Formula & System & Functional & Remark & Rice-Wang change in work of separation per solute atom, solute left in its as-cleaved position (negative if embrittling) [eV] \\
\hline
Ti solute at the Σ5(310)[001] STGB in fcc Cu & 0.81 nm² per solute atom & RPBE & only its sign in r2SCAN was checked against measurements & 1.18 \\
bcc Mo Σ3 (111)[1-10] symmetric tilt grain boundary containing Cl solute & 0.69 nm² per solute atom & RPBE & only its sign in r2SCAN was checked against measurements & -3.97 \\